Simulation summary

BeSiAsP (I212121) (wavelength: 940, thickness: 600, diameter: 5, bias: 1.2, gap: HSE06, bands: hse06) was studied in a photodiode's simulation (drift-diffusion, with HSE06's gap and carriers and r2SCAN's spectrum), where its quantum efficiency under 940 nm illumination equals 0.00 % and its η × f_3dB equals 0.00 GHz.